PtGaTaO6 (P42nm); r²SCAN; first moment of the normalized platinum partial phonon density of states 205 cm-1; first moment of the normalized gallium partial phonon density of states 228 cm-1; first moment of the normalized tantalum partial phonon density of states 166 cm-1; first moment of the normalized oxygen partial phonon density of states 489 cm-1
LaTeF (P6_3/mmc); r²SCAN; first moment of the normalized lanthanum partial phonon density of states 110 cm-1; first moment of the normalized tellurium partial phonon density of states 97 cm-1; first moment of the normalized fluorine partial phonon density of states 238 cm-1
AgAsO2 (C2); r²SCAN; first moment of the normalized silver partial phonon density of states 86 cm-1; first moment of the normalized arsenic partial phonon density of states 247 cm-1; first moment of the normalized oxygen partial phonon density of states 418 cm-1
CaNi2O5 (Pmmn); r²SCAN+U; average phonon frequency 372 cm-1; Debye temperature from the mean phonon frequency 714 K; largest frequency gap in the phonon band structure 117 cm-1; zero-point vibrational energy (ZPVE) 69.3 meV/atom; c_v at 298 K 0.632 J g⁻¹ K⁻¹
RaAl4S7 (Pmn21); r²SCAN; first moment of the normalized radium partial phonon density of states 43 cm-1; first moment of the normalized aluminum partial phonon density of states 334 cm-1; first moment of the normalized sulfur partial phonon density of states 249 cm-1
Cu2HgSnSe4 (Pmn21); r²SCAN+rVV10; first moment of the normalized copper partial phonon density of states 120 cm-1; first moment of the normalized mercury partial phonon density of states 59 cm-1; first moment of the normalized tin partial phonon density of states 136 cm-1; first moment of the normalized selenium partial phonon density of states 152 cm-1
Hf3MgN4 (Pm-3m); r²SCAN; first moment of the normalized magnesium partial phonon density of states 314 cm-1; first moment of the normalized hafnium partial phonon density of states 148 cm-1; first moment of the normalized nitrogen partial phonon density of states 511 cm-1
C10H8MnO6 (C2/c); r²SCAN+rVV10; first moment of the normalized manganese partial phonon density of states 182 cm-1; first moment of the normalized hydrogen partial phonon density of states 1670 cm-1; first moment of the normalized carbon partial phonon density of states 874 cm-1; first moment of the normalized oxygen partial phonon density of states 525 cm-1